Crystal, Symmetry, Case, Functional, Remark, Result
tetragonal Al₅PtPd₂, "I4/mmm, tetragonal", -, PET-OMat-S (machine-learned potential), -, stiffness matrix element C44 45.06 GPa; Poisson's ratio (Voigt–Reuss–Hill average) 0.339; vL (polycrystal) 5.042 km/s; aggregate shear-wave velocity VS 2.491 km/s; elastic Debye temperature θD 338.4 K
tetragonal Nb₇Sn, "I4/mmm, tetragonal", -, MACE-MPA-0 (machine-learned potential), -, stiffness matrix element C44 34.15 GPa; Poisson's ratio (Voigt–Reuss–Hill average) 0.398; vL (polycrystal) 5.160 km/s; aggregate shear-wave velocity VS 2.123 km/s; elastic Debye temperature θD 270.3 K
tetragonal Ti₂MoAl, "P4/mmm, tetragonal", -, MACE-MPA-0 (machine-learned potential), -, stiffness matrix element C44 72.27 GPa; Poisson's ratio (Voigt–Reuss–Hill average) 0.284; vL (polycrystal) 6.434 km/s; aggregate shear-wave velocity VS 3.535 km/s; elastic Debye temperature θD 462.5 K
CoRh3Sb4S4, R3, -, PET-OMat-S (machine-learned potential), -, stiffness matrix element C44 81.90 GPa; Poisson's ratio (Voigt–Reuss–Hill average) 0.253; vL (polycrystal) 5.381 km/s; aggregate shear-wave velocity VS 3.096 km/s; elastic Debye temperature θD 388.6 K
cubic IrGe₂, "Fm3̄m, cubic", -, r2SCAN meta-GGA, -, stiffness matrix element C44 29.47 GPa; Poisson's ratio (Voigt–Reuss–Hill average) 0.423; vL (polycrystal) 4.223 km/s; aggregate shear-wave velocity VS 1.546 km/s; elastic Debye temperature θD 202.0 K
tetragonal NpSb₂, "P4/nmm, tetragonal", -, PET-OMat-S (machine-learned potential), not the ground state, stiffness matrix element C44 23.12 GPa; Poisson's ratio (Voigt–Reuss–Hill average) 0.287; vL (polycrystal) 3.305 km/s; aggregate shear-wave velocity VS 1.807 km/s; elastic Debye temperature θD 200.3 K
Ni2PdCuSn4, P-3m1, -, MACE-MPA-0 (machine-learned potential), -, stiffness matrix element C44 50.93 GPa; Poisson's ratio (Voigt–Reuss–Hill average) 0.327; vL (polycrystal) 4.029 km/s; aggregate shear-wave velocity VS 2.041 km/s; elastic Debye temperature θD 256.2 K
In2Ga5P7, R3m, -, PET-OMat-S+D3(BJ) (machine-learned potential), -, stiffness matrix element C44 36.24 GPa; Poisson's ratio (Voigt–Reuss–Hill average) 0.267; Vickers hardness HV from an empirical formula 6.284 GPa; vL (polycrystal) 5.484 km/s; aggregate shear-wave velocity VS 3.092 km/s; elastic Debye temperature θD 367.4 K
tetragonal FeAg₈, "I4/mmm, tetragonal", -, SevenNet-0 (machine-learned potential), -, stiffness matrix element C44 21.37 GPa; Poisson's ratio (Voigt–Reuss–Hill average) 0.423; vL (polycrystal) 3.456 km/s; aggregate shear-wave velocity VS 1.263 km/s; elastic Debye temperature θD 164.0 K
trigonal Hf₂Ni₁₂Si₇, "P3̄, trigonal", -, MACE-MPA-0 (machine-learned potential), -, stiffness matrix element C44 86.85 GPa; Poisson's ratio (Voigt–Reuss–Hill average) 0.326; vL (polycrystal) 5.564 km/s; aggregate shear-wave velocity VS 2.829 km/s; elastic Debye temperature θD 407.2 K
tetragonal PbLaN, "P4/nmm, tetragonal", -, SevenNet-0 (machine-learned potential), -, stiffness matrix element C44 3.92 GPa; Poisson's ratio (Voigt–Reuss–Hill average) 0.339; vL (polycrystal) 2.146 km/s; aggregate shear-wave velocity VS 1.060 km/s; elastic Debye temperature θD 116.7 K
tetragonal MnCo₅Ga₂, "I4/mmm, tetragonal", -, PET-OMat-S (machine-learned potential), -, stiffness matrix element C44 114.7 GPa; Poisson's ratio (Voigt–Reuss–Hill average) 0.302; vL (polycrystal) 5.467 km/s; aggregate shear-wave velocity VS 2.909 km/s; elastic Debye temperature θD 425.7 K
La6Co2Mn, P-31m, -, r2SCAN meta-GGA, -, stiffness matrix element C44 5.03 GPa; Poisson's ratio (Voigt–Reuss–Hill average) 0.384; vL (polycrystal) 2.352 km/s; aggregate shear-wave velocity VS 1.020 km/s; elastic Debye temperature θD 109.8 K
trigonal HfRh₂P₂, "P3̄m1, trigonal", -, PET-OMat-S (machine-learned potential), -, stiffness matrix element C44 83.06 GPa; Poisson's ratio (Voigt–Reuss–Hill average) 0.340; vL (polycrystal) 5.292 km/s; aggregate shear-wave velocity VS 2.607 km/s; elastic Debye temperature θD 347.8 K
trigonal Al₃NP₂, "P3m1, trigonal", using the Ga₃NP₂ cell parameters, GGA-PBEsol, -, stiffness matrix element C44 42.87 GPa; Poisson's ratio (Voigt–Reuss–Hill average) 0.297; vL (polycrystal) 7.875 km/s; aggregate shear-wave velocity VS 4.235 km/s; elastic Debye temperature θD 546.5 K
cubic Ba₂IrScO₆, "Fm3̄m, cubic", -, r2SCAN meta-GGA, -, stiffness matrix element C44 85.60 GPa; largest atomic spin magnetic moment 1.115 Bohr magnetons; Poisson's ratio (Voigt–Reuss–Hill average) 0.263; vL (polycrystal) 6.212 km/s; aggregate shear-wave velocity VS 3.520 km/s; elastic Debye temperature θD 488.1 K